Simulation summary

FeMnMo₂V₄ (Pmm2) / r2SCAN / density 8.101 g cm⁻³ / average nearest-neighbor distance 2.497 Å / unit cell dimension a 2.958 Å / lattice parameter b 4.183 Å / unit cell dimension c 8.388 Å / average distance d_avg from Mn to the 14 nearest atoms 2.701 Å